Crystal  Symmetry  System  Method  Remark  Result
BaCaZnAs2  Cmc21  (110) surface, 4.2 Å film  TM  doubtful: it includes the strain energy of another functional's geometry  E_surf 0.80 J/m²
tetragonal Co2RhIr  I-4m2  -  PBEsol  -  V/N 12.0 Å³/atom
tetragonal Ir2Ca2GeSi  P4mm  H_i (q = 0), calculated in a cell of 24 atoms  r2SCAN  -  maximum host-atom displacement 0.115 Å
cubic dizinc titanate  Fd-3m  Li_Zn, 1 in every 8 substituted  PBEsol  doubtful  M_tot per cell 0.493 Bohr magnetons; maximum site-projected spin moment 0.031 Bohr magnetons
LiFeC2O6  R-3  P substituting for O, 1 in 24  HSE06  not the ground state; doubtful  theoretical largest energy gap near the Fermi level 1.346 eV
trigonal V2TiHf2Se10  P-3m1  Ti_Hf (q = 0), calculated in a cell of 45 atoms  PBEsol+DMFT  -  max. long-lived d moment (PM state) 1.153 Bohr magnetons; largest unscreened (instantaneous) d-shell local moment 2.066 Bohr magnetons
trigonal Al9Cu2Ni2Pt2  P-3m1  Sn_Al (next to 6 Ni), 1 in every 27 substituted  HSE06  -  DOS within ~0.4 eV of E_F 0.172 states/eV per atom
GeSbTe3  -  Se substituting for Sb in a sheet, 1 in 8  r2SCAN  -  DOS within ~0.4 eV of E_F 0.431 states/eV per atom
(010)-oriented orthorhombic CoRuTi2Si2 surface  Pmn2_1  12.2 Å thick layer  PBEsol  -  theoretical energy gap 0.00 eV
(100)-oriented triclinic RbCl3 surface  P-1  16.5 Å thick layer  PBEsol  -  electron affinity 4.53 eV
AcLaS4  Cm  -  SCAN  -  harmonic average of the effective mass of holes over crystal directions 0.716 mₑ
(010)-oriented monoclinic ZnCsAs surface  C2/m  6.3 Å thick layer  r2SCAN  -  electron affinity 2.56 eV
TiMo2NbC4  C2/m  -  PBEsol  -  Debye temperature from elastic constants 802.7 K
hexagonal dilithium peroxide  -  Sc_Li (site 1 of 2), 1 in every 16 substituted  TASK  -  theoretical ε(lowest unoccupied) − ε(highest occupied) 1.004 eV
orthorhombic Sn2ZnNiPt2La3  Amm2  -  r2SCAN  -  cell parameter a 4.124 Å; cell parameter along the b axis 13.10 Å; cell length c 7.547 Å; ρ_calc 9.517 g/cm^3; mean nearest-neighbour distance 2.869 Å; minimum interatomic distance 2.691 Å
orthorhombic Ir3Mo2B5  Imm2  -  r2SCAN  -  DOS within ~0.4 eV of E_F 0.336 states/eV per atom
orthorhombic AlGaMnO4  Cmcm  -  r²SCAN+rVV10  not the ground state  maximum site-projected spin moment 4.405 Bohr magnetons
orthorhombic Ga3PdSc4  Pmm2  Sc_Ga (q = 0) (site 2 of 3), vs. pure elements, 32 atoms/cell  PBEsol  -  defect formation energy 1.79 eV
(100)-oriented orthorhombic Rh3Zr3Hf2 surface  Immm  8.5 Å thick layer  MS-PBEl  -  DOS within ~0.2 eV of E_F 0.805 states/eV per atom
Rb2Pt4SeS5  Cm  -  HSE06  -  average distance from Se to its 3 nearest neighbors 2.459 Å; average distance from S to its 3 nearest neighbors 2.351 Å
BaAu2SiSe4  I222  neutral Ba vacancy, 32-atom cell, from the pure elements  SevenNet-0 (machine-learned potential)  -  defect formation energy 4.32 eV
(11-20)-oriented hexagonal GaInPd2 surface  P6_3/mmc  8.3 Å thick layer  r²SCAN+SOC  doubtful: it includes the strain energy of another functional's geometry  E_surf 1.24 J/m²
(11-20)-oriented rhombohedral VTi2ZrN4 surface  R-3m  7.5 Å thick layer  HSE06  -  theoretical energy gap 0.00 eV
(10-10)-oriented hexagonal Sn2Al3FeY3 surface  P-62m  18.6 Å thick layer  r2SCAN  -  vacuum work function 3.38 eV
In3La2YGa3  Amm2  -  BEEF-vdW  -  DOS within ~0.4 eV of E_F 0.618 states/eV per atom; mixing energy relative to InYGa and InLaGa in the P-62m structure 2.560 meV/atom
(100)-oriented monoclinic InCuPd4 surface  C2/m  12.5 Å thick layer  HSE06  doubtful: it includes the strain energy of another functional's geometry  E_surf 1.39 J/m²
half-Heusler LiZnAs  F-43m  neutral As interstitial, 48-atom cell  r²SCAN+D4  -  M_tot per cell 0.989 Bohr magnetons; maximum site-projected spin moment 0.181 Bohr magnetons
MnFeGe  Pmmn  (010) surface, 5.7 Å film  HSE06  -  vacuum work function 4.39 eV
(11-20)-oriented rhombohedral Cu2Ag3 surface  R-3m  11.1 Å thick layer  HSE06  doubtful: it includes the strain energy of another functional's geometry  E_surf 0.95 J/m²
(010)-oriented orthorhombic titanium orthosilicate surface  Cmmm  12.6 Å thick layer  LDA+U  -  ionisation energy 7.87 eV
YNbSn  P4/nmm  (100) surface, 10.4 Å film  HISS  doubtful: it includes the strain energy of another functional's geometry  E_surf 1.60 J/m²
orthorhombic CZSiS  -  Cr_Zn, 1 in every 4 substituted  HSE06  -  theoretical ε(lowest unoccupied) − ε(highest occupied) 1.532 eV; M_tot per cell 4 Bohr magnetons; maximum site-projected spin moment 3.502 Bohr magnetons